First-principles data

Within SevenNet-l3i5 (machine-learned potential), substitutional silver on the palladium site (site 3 of 4) in keithconnite (Pd20Te7) (1/20 substitution) is found to have an energy of substitution of 0.23 eV.
Within SOGGA11, substitutional antimony on the platinum site (site 2 of 2) in ZrTa2Pt2Se10 (zirconium tantalum platinum selenide) (space group P3m1) (1/6 substitution) is found to have a DOS near EF (about ±0.4 eV) of 0.352 states/eV per atom.
Within vdW-DF2, the C1 Hf4 N1(110) surface (space group I41md) (slab thickness = 10.7 Å) is found to have a DOS near EF (about ±0.2 eV) of 0.694 states/eV per atom.
Mg substituting for In (next to 2 As and 2 P) in In5GaP4As2 (space group P-4m2) (1 in 10) was studied in r²SCAN+SOC, where its energy of substitution equals 0.18 eV.
Within HSE06, the indium(001) surface (space group P4132) (slab thickness = 6.0 Å) (remark: doubtful: it includes the strain energy of another functional's geometry) is found to have a surface formation energy of 0.35 J/m^2. Experimentally, In (I4/mmm) has a mean surface energy of 0.63 J/m² (generally measured just below the melting point).
Within v2-sregTM, a thin film exposing the (100) face of Au3 Bi2 Sb1 (~14 Å slab cut parallel to the {11-20} planes of the hexagonal parent structure) is found to have a DOS near EF (about ±0.2 eV) of 0.434 states/eV per atom.
Pt3 Se7 Te1 Ti1 (space group Cm) was studied in HSEsol, where its calculated bandgap energy equals 0.00 eV.
A neutral lithium interstitial in Al2 Ga3 N2 P3 (space group I-4m2) (supercell size: 50 atoms) was studied in r2SCAN, where its largest displacement magnitude among host-lattice atoms equals 0.155 Å.
A neutral phosphorus vacancy in B4 In1 N4 P1 (space group R3m) (40-atom supercell, elemental reference states) was studied in WC (remark: doubtful: it includes the strain energy of another functional's geometry), where its defect formation enthalpy ΔHf equals 2.53 eV.
Within r2SCAN, the C2 Hf1 Sb2 Sc3(11-20) surface (space group P3m1) (slab thickness = 8.4 Å) is found to have a work function φ of 3.68 eV.
A neutral zirconium vacancy (next to 4 Co and 3 Si) in Zr2CoSi (zirconium cobalt silicide) (space group Pmc21) (32-atom supercell, elemental reference states) was studied in r2SCAN, where its defect formation enthalpy ΔHf equals 4.17 eV.
Within SevenNet-l3i5 (machine-learned potential), NiAu2In intermetallic (space group I4/mmm) is found to have a bulk modulus B0 of 135 GPa.
A (110) slab of FeCo4 intermetallic (space group I4/m) (slab thickness = 13.2 Å) was studied in HSE06 (remark: doubtful: it includes the strain energy of another functional's geometry), where its surface formation energy equals 2.28 J/m^2.
A neutral Mo vacancy in Na4MoN2O2 (space group P-1) (36-atom cell) was studied in r2SCAN, where its calculated widest DOS gap near the Fermi level EF equals 1.825 eV and its calculated HOMO-LUMO energy gap ΔEHL equals 1.825 eV.
Within LDA, Ca3As2P (space group P-62m) (remark: doubtful: it includes the strain energy of another functional's geometry) is found to have a ΔEf of -1.18 eV per atom.
Sr2Sc2Ag2TeSe5 (space group Cm) was studied in r²SCAN+rVV10 (remark: doubtful: it includes the strain energy of another functional's geometry), where its ΔEf equals -1.55 eV per atom.